| formula | space group | case | theory | result |
|---|---|---|---|---|
| YS | - | thin film exposing the (001) face, ≈11 Å thick, Y → Gd substitution at the outermost Y sites | DFT (PBEsol) | average nearest-neighbour interatomic distance 2.695 Å; separation of the outermost nuclei along the surface normal 8.492 Å; dNN between a substituted site and the rest of the film 2.654 Å |
| Au12Ge(001) surface | No. 204 | film thickness 3.8 Å | r2SCAN meta-GGA | average nearest-neighbour interatomic distance 2.760 Å; film thickness measured between the outermost atomic centers 2.776 Å; minimum atomic pair distance r_min 2.721 Å |
| K2NiF4-type Ba2ZrO4(100) surface | - | film thickness 4.2 Å | HSE06 hybrid DFT | average nearest-neighbour interatomic distance 2.181 Å; film thickness measured between the outermost atomic centers 2.994 Å; minimum atomic pair distance r_min 1.918 Å |
| CrSCl | No. 156 | freestanding sheet, N = 2 layers | rVV10 | average nearest-neighbour interatomic distance 2.400 Å; separation of the outermost nuclei along the surface normal 8.572 Å; average layer-to-layer distance 5.809 Å |
| Ca2Hf3O8 | C2/m | (100) surface, 15.7 Å film | r2SCAN meta-GGA | average nearest-neighbour interatomic distance 2.088 Å; film thickness measured between the outermost atomic centers 14.39 Å; minimum atomic pair distance r_min 2.023 Å |
| NiGe4(101) surface | No. 125 | film thickness 7.6 Å | DFT (PBEsol) | average nearest-neighbour interatomic distance 2.376 Å; film thickness measured between the outermost atomic centers 6.089 Å; minimum atomic pair distance r_min 2.320 Å |
| LaO2(100) surface | No. 2 | film thickness 8.8 Å | r2SCAN meta-GGA | average nearest-neighbour interatomic distance 2.060 Å; film thickness measured between the outermost atomic centers 9.110 Å; minimum atomic pair distance r_min 1.415 Å |
| Pb2SnS3 | Pmmn | (010) surface, 12.4 Å film | HSE06 hybrid DFT | average nearest-neighbour interatomic distance 2.696 Å; film thickness measured between the outermost atomic centers 10.51 Å; minimum atomic pair distance r_min 2.632 Å |
| SrMnTeO6 | P312 | (11-20) surface, 10.2 Å film | HSE06 hybrid DFT | average nearest-neighbour interatomic distance 1.912 Å; film thickness measured between the outermost atomic centers 9.737 Å; minimum atomic pair distance r_min 1.654 Å |
| Zr6AuAg(100) surface | No. 139 | film thickness 9.0 Å | r2SCAN meta-GGA | average nearest-neighbour interatomic distance 2.939 Å; film thickness measured between the outermost atomic centers 6.774 Å; minimum atomic pair distance r_min 2.866 Å |
| Bi3InTe6(010) surface | No. 36 | film thickness 7.6 Å | HSE06 hybrid DFT | average nearest-neighbour interatomic distance 2.818 Å; film thickness measured between the outermost atomic centers 7.423 Å; minimum atomic pair distance r_min 2.747 Å |
| ordered LaGa0.8Al0.2(101) surface | No. 123 | film thickness 14.6 Å | r2SCAN meta-GGA | average nearest-neighbour interatomic distance 3.084 Å; film thickness measured between the outermost atomic centers 13.54 Å; minimum atomic pair distance r_min 2.787 Å |
| CsRu2As2(101) surface | No. 139 | film thickness 15.5 Å | r2SCAN meta-GGA | average nearest-neighbour interatomic distance 2.655 Å; film thickness measured between the outermost atomic centers 14.39 Å; minimum atomic pair distance r_min 2.353 Å |
| BaIn2Ga | Amm2 | (010) surface, 5.0 Å film | r2SCAN meta-GGA | average nearest-neighbour interatomic distance 3.040 Å; film thickness measured between the outermost atomic centers 3.453 Å; minimum atomic pair distance r_min 2.664 Å |
| ZrNb2CrC4(11-20) surface | No. 160 | film thickness 4.7 Å | DFT (PBEsol) | average nearest-neighbour interatomic distance 2.046 Å; film thickness measured between the outermost atomic centers 3.358 Å; minimum atomic pair distance r_min 1.805 Å |
| InSnSe3(001) surface | No. 2 | film thickness 7.2 Å | DFT (PBEsol) | average nearest-neighbour interatomic distance 2.555 Å; film thickness measured between the outermost atomic centers 5.912 Å; minimum atomic pair distance r_min 2.386 Å |
| Sr2Pt2InSn3(010) surface | No. 8 | film thickness 11.1 Å | r2SCAN meta-GGA | average nearest-neighbour interatomic distance 2.831 Å; film thickness measured between the outermost atomic centers 9.242 Å; minimum atomic pair distance r_min 2.653 Å |
| Hf3Pd2NiGaAl2(010) surface | No. 38 | film thickness 18.2 Å | r2SCAN meta-GGA | average nearest-neighbour interatomic distance 2.606 Å; film thickness measured between the outermost atomic centers 16.69 Å; minimum atomic pair distance r_min 2.452 Å |
| MoIr4Cu3Al4 | C2 | (100) surface, 12.2 Å film | r2SCAN meta-GGA | average nearest-neighbour interatomic distance 2.517 Å; film thickness measured between the outermost atomic centers 10.96 Å; minimum atomic pair distance r_min 2.450 Å |
| AgGaS2(100) surface | No. 31 | film thickness 3.9 Å | HSE06 hybrid DFT | average nearest-neighbour interatomic distance 2.250 Å; film thickness measured between the outermost atomic centers 2.795 Å; minimum atomic pair distance r_min 2.165 Å |
| Ti2NiAl3 | P63/mmc | (10-10) surface, 13.2 Å film | DFT (PBEsol) | average nearest-neighbour interatomic distance 2.565 Å; film thickness measured between the outermost atomic centers 12.04 Å; minimum atomic pair distance r_min 2.431 Å |
| NbW2(100) surface | No. 65 | film thickness 9.6 Å | r2SCAN meta-GGA | average nearest-neighbour interatomic distance 2.632 Å; film thickness measured between the outermost atomic centers 8.025 Å; minimum atomic pair distance r_min 2.445 Å |
| BaZnSe2(001) surface | No. 62 | film thickness 22.8 Å | HSE06 hybrid DFT | average nearest-neighbour interatomic distance 2.602 Å; film thickness measured between the outermost atomic centers 21.84 Å; minimum atomic pair distance r_min 2.341 Å |
| Mg2Cd2HgS5 | Cm | (010) surface, 4.1 Å film | HSE06 hybrid DFT | average nearest-neighbour interatomic distance 2.396 Å; film thickness measured between the outermost atomic centers 2.655 Å; minimum atomic pair distance r_min 2.367 Å |
| In3GaSe3S | No. 6 | freestanding sheet, N = 2 layers | r2SCAN+D3(BJ) | average nearest-neighbour interatomic distance 2.534 Å; separation of the outermost nuclei along the surface normal 13.78 Å; average layer-to-layer distance 8.324 Å |
| Fe2Zr3Si4 | - | (010) film, about 8 Å thick (on the ordered crystal's own axes), with Co for the outermost Fe | DFT (PBEsol) | average nearest-neighbour interatomic distance 2.394 Å; separation of the outermost nuclei along the surface normal 6.043 Å; dNN between a substituted site and the rest of the film 2.170 Å |
| Ti2Pt2Pd(100) surface | No. 127 | film thickness 14.6 Å | r2SCAN meta-GGA | average nearest-neighbour interatomic distance 2.617 Å; film thickness measured between the outermost atomic centers 14.24 Å; minimum atomic pair distance r_min 2.554 Å |
| Y2NiZn | - | thin film exposing the (110) face, ≈10 Å thick, Y → Cu substitution at the outermost Y sites | DFT (PBEsol) | average nearest-neighbour interatomic distance 2.510 Å; separation of the outermost nuclei along the surface normal 7.006 Å; dNN between a substituted site and the rest of the film 2.436 Å |
| ZrTi3Fe4H4 | No. 42 | - | r2SCAN meta-GGA | average nearest-neighbour interatomic distance 1.882 Å; lattice parameter along the a axis 5.901 Å; b lattice parameter 8.583 Å; c-axis length 9.238 Å; average distance between Ti and its 4 nearest neighbours 2.157 Å; average distance between Zr and its 4 nearest neighbours 2.210 Å |
| AgGaTe2(11-20) surface | No. 160 | film thickness 4.4 Å | r2SCAN meta-GGA | average nearest-neighbour interatomic distance 2.578 Å; film thickness measured between the outermost atomic centers 3.295 Å; minimum atomic pair distance r_min 2.519 Å |
| ordered Sr0.5Ca0.5Te2(100) surface | No. 125 | film thickness 6.8 Å | HSE06 hybrid DFT | average nearest-neighbour interatomic distance 2.943 Å; film thickness measured between the outermost atomic centers 5.716 Å; minimum atomic pair distance r_min 2.779 Å |
| HfTaW2Si2(110) surface | No. 42 | film thickness 8.7 Å | r2SCAN meta-GGA | average nearest-neighbour interatomic distance 2.570 Å; film thickness measured between the outermost atomic centers 6.881 Å; minimum atomic pair distance r_min 2.516 Å |